Simulation summary

| Formula | Symmetry | Case | experimental value | Functional | Result |
|---|---|---|---|---|---|
| Al2La2Ge3 | C2/m | - | - | r²SCAN | density of states at the Fermi level 0.50 per eV per atom |
| Mo3W4Nb4 | C2/m | - | - | r²SCAN | C44 118 GPa; C55 121 GPa; C66 103 GPa; C15 21.4 GPa; C25 -26.4 GPa; C35 3.1 GPa |
| CuNiCaGe2 | I-4m2 | - | - | r²SCAN | V/N 17 Å³ per atom |
| CuAgOS | P21/m | - | - | HSE | largest sphere-integrated Cu moment magnitude 0.76 μB; largest sphere-integrated O moment magnitude 0.24 μB; largest sphere-integrated S moment magnitude 0.10 μB |
| C10H10O7 | P-1 | - | - | r²SCAN+SOC | hole-band spin splitting 0.00 meV; spin-splitting coefficient αVB 0.00 eV Å; magnitude of the conduction-band spin splitting 0.00 meV; spin-splitting coefficient αCB 0.00 eV Å |
| Sr3CoRhO6 | C2/c | - | - | r²SCAN+U | Co magnetic moment 2.63 μB; Rh magnetic moment 0.52 μB |
| Nb7Te12 | C2/m | - | - | r²SCAN+rVV10 | computed SOC-corrected band gap 0.00 eV |
| CrTiB4 | Immm | - | - | r²SCAN | absolute value of the nuclear quadrupole coupling constant of chromium 8.27 MHz; highest NQR transition frequency for Cr 4.14 MHz; boron electric field gradient (Vzz) 0.55 ×10²¹ V/m²; EFG asymmetry parameter η at the B site 0.34; absolute value of the nuclear quadrupole coupling constant of boron 0.544 MHz; highest NQR transition frequency for B 0.278 MHz |
| monoclinic sulfur(VI) fluoride | - | - | SF6 (phase not stated): density 2.863 g/cm³ (77.95 K), bulk modulus 2.62 GPa | r²SCAN+rVV10 | shear elastic modulus 7.2 GPa; Young's modulus E 18.3 GPa; Poisson's ratio ν 0.26; crystallographic density Dx 2.93 g/cm³; modulus of hydrostatic compression 12.8 GPa; elastic anisotropy (universal index) 0.81 |
| TiV3O8 | P1 | - | - | r²SCAN+U | ΔE_hull 23 meV/atom; crystallographic density Dx 3.92 g/cm³ |
| Ir5Nb4Hf | P4/mmm | recoil-free γ-ray resonance absorption by iridium-193 | - | r²SCAN | mean isomer shift δ with respect to metallic iridium 1.09 mm/s |
| Y4C2TeS | P-6m2 | - | - | r²SCAN | resistivity–mean free path product along the worst axis 483 ×10⁻¹⁶ Ω m² |